Calculated properties

formula  system  theory  remark  ¹⁷O C_Q [MHz]
amorphous InGaZnO4  O atom (bonded to 1 In, 1 Ga and 2 Zn; 3.90 Å from the defect) at interstitial H (charge -1; as a hydroxyl; nearest metals Ga at 2.6 Å, Zn at 2.6 Å, Zn at 2.8 Å, In at 2.9 Å and In at 3.1 Å)  LAK on r2SCAN geometries  such values missed their lab check; a learned potential made the glass; metals trap two of the electrons, and in HSE06 such forms are almost never as stable as charge +1  2.81